Task: estimate the LC-ωPBE-D3(BJ)/SMD//B3LYP-D4 result for the Si–H bond-breaking reaction of the model silicon cluster Si(SiH3)3-H with HF2⁻ in water (4 added explicit waters, c(etchant) = 1 mol/L, along the associative path) (remark: this method missed its lab check).
Answer: Gibbs energy barrier at 25 °C (largest rise from the reactants or any minimum reached first) 88.4 kJ/mol and log10 of the Eyring rate per bond in s⁻¹ (25 °C, 1 mol/L of etchant) -2.7

Task: estimate the LC-ωPBE-D3(BJ)/SMD//B3LYP-D4 result for silicon oxidation by aqueous H2SO5 in the cluster approximation (Si-Si bond of SiH2F-SiH3) (stepwise oxidation by 1 molar preassociated etchant with 3 added explicit waters) (remark: this method missed its lab check).
Answer: Gibbs energy barrier at 25 °C (largest rise from the reactants or any minimum reached first) 103.3 kJ/mol and log10 of the Eyring rate per bond in s⁻¹ (25 °C, 1 mol/L of preassociated etchant) -5.3

Task: estimate the LC-ωPBE-D3(BJ)/SMD//B3LYP-D4 result for the peracetic-acid-mediated oxidation of the Si-C linkage of Si(OSiH3)(OH)2-CH3 (cluster model of low-k OSG) in water (1 M etchant, +3 explicit H2O, multi-step oxidation) (remark: this method missed its lab check; B3LYP-D4 and ωB97M-V disagree, so the saddle may be misplaced).
Answer: Gibbs energy barrier at 25 °C (largest rise from the reactants or any minimum reached first) 183.9 kJ/mol and log10 of the Eyring rate per bond in s⁻¹ (25 °C, 1 mol/L of etchant) -19.4

Q: What does ωB97M-V/C-PCM//B3LYP-D4 give for the aqueous cleavage of the Si-O bond of SiF3-OSi(OH)3 (a cluster model of SiO2) by HF2⁻ (1 further explicit water, etchant at 1 mol/L, associative path) (remark: this method missed its lab check; with so few waters the barrier may be far off)?
A: The Gibbs energy barrier at 25 °C (largest rise from the reactants or any minimum reached first) is 45.4 kJ/mol and the log10 of the Eyring rate per bond in s⁻¹ (25 °C, 1 mol/L of etchant) is 4.8.